Simulation summary

Crystal & Symmetry & Case & Functional & Result \\
\hline
Ti2PdAg & Fm-3m & on the lattice of Sc2PdAg & r²SCAN & density of states within about 0.2 eV of the Fermi level 0.930 states/eV per atom; mean Fermi velocity 3.337 10⁵ m/s; spin polarisation near the Fermi level 23.78 %; largest spin moment on one atom 1.097 μB \\
VMoN₂ & #38 & - & r2SCAN+D3(BJ)+SOC & density of states within about 0.2 eV of the Fermi level 0.469 states/eV per atom \\
RuPd & P-3m1 & - & r2SCAN+rVV10 & density of states within about 0.2 eV of the Fermi level 1.105 states/eV per atom; mean Fermi velocity 3.860 10⁵ m/s \\
BaCdAl₂Si & #44 & - & PBEsol & density of states within about 0.2 eV of the Fermi level 0.268 states/eV per atom; shear modulus (Hill average) 37.75 GPa; Young's modulus (Hill average) 93.20 GPa; Poisson's ratio (Hill average) 0.234; longitudinal speed of sound in a polycrystal 4.742 km/s; transverse speed of sound in a polycrystal 2.792 km/s \\